Computed values

Q: What does r2SCAN meta-GGA give for La3LuSc2O9 in P3m1 (-3% biaxial strain in the (0001) plane)?
A: The cell volume per atom is 14 Å³/atom.